Computed values

| formula | space group | system | method | remark | result |
|---|---|---|---|---|---|
| hexagonal NbN (niobium nitride) | P-6m2 | vacancy-assisted Sb migration, substituting for Nb, as a complex with a vacant Nb site | r2SCAN meta-GGA | not checked against measurements | solute–vacancy binding energy (positive = attractive) 0.31 eV |
| a-In–Ga–Zn–O with cation ratio In:Ga:Zn = 2:3:1 | - | Ga atom (bonded to 5 O at 1.89 to 1.99 Å), non-defective cell, melt-quench realization 3 | LAK on r2SCAN geometries | such values missed their lab check; a learned potential made the glass | ⁷¹Ga quadrupole coupling C_Q (eQV_zz/h) 23.0 MHz |